Computed values

Within LAK on r2SCAN geometries, an O atom (bonded to 1 In, 1 Ga and 1 Zn at 1.83 to 2.14 Å) in amorphous InGaZnO4 of low density (5.53 g/cm³) (defect-free, quenched sample 8) (remark: such values missed their lab check; a learned potential made the glass) is found to have a quadrupole coupling C_Q of ¹⁷O of 4.98 MHz.